ordered Ca3Mg0.5Cd1.5In (I4mm), in the Ca6MgCd3Al2 lattice | PBEsol | density of states within about 0.4 eV of the Fermi level 0.582 states/eV per atom
L10 MnPd (P4/mmm), under uniaxial strain of +2% in the [001] direction | r2SCAN | density of states within about 0.4 eV of the Fermi level 0.333 states/eV per atom | highest zone-centre vibration of the computed cell 208.7 cm⁻¹ | largest spin moment on one atom 4.244 μB | energy relative to the unstrained cell 1.497 meV/atom | uniaxial stress, positive in tension 1.534 GPa; vs lab value: unstrained MnPd (CuAuI type, P4/mmm): ordered moment = 4.4 μB (for Mn, 298 K, neutron diffraction)
Ti7MnGe4 (C2/m), +1.6% biaxial strain in the (001) plane | OFR2 | density of states within about 0.4 eV of the Fermi level 0.736 states/eV per atom
L10 IrMn (P4/mmm), +5.4% shear strain between [110] and [001] | LDA | density of states within about 0.4 eV of the Fermi level 1.097 states/eV per atom | largest spin moment on one atom 2.236 μB | energy relative to the unstrained cell 29.57 meV/atom | shear stress 14.13 GPa
Nb5Zn (Cmmm) | SCAN | density of states within about 0.4 eV of the Fermi level 0.952 states/eV per atom
Zr2TaIr (Cmmm) | HSE06 | density of states within about 0.4 eV of the Fermi level 0.641 states/eV per atom | highest zone-centre vibration of the computed cell 219.1 cm⁻¹
MgPt2Co (C2/m) | PBEsol | density of states within about 0.4 eV of the Fermi level 0.897 states/eV per atom | spin polarisation near the Fermi level -51.98 % | highest zone-centre vibration of the computed cell 369.6 cm⁻¹ | largest spin moment on one atom 1.811 μB
Y4GePTe2 (P2/m) | AM05 | density of states within about 0.4 eV of the Fermi level 0.287 states/eV per atom
In2B5N4As3 (Cm) | r2SCAN | density of states within about 0.4 eV of the Fermi level 0.167 states/eV per atom
Ti3PtSe8 (P-3m1) | r²SCAN+D3(BJ) | density of states within about 0.4 eV of the Fermi level 0.293 states/eV per atom
InGa2N2As (Cm) | PBEsol | density of states within about 0.4 eV of the Fermi level 0.051 states/eV per atom | highest zone-centre vibration of the computed cell 590.9 cm⁻¹ | energy of mixing from In3N2As and Ga3N2As in the Imm2 structure -1.105 meV/atom
Co2NiZnN (P4/mmm) | r²SCAN+rVV10 | density of states within about 0.4 eV of the Fermi level 0.473 states/eV per atom | spin polarisation near the Fermi level -61.97 % | largest spin moment on one atom 1.391 μB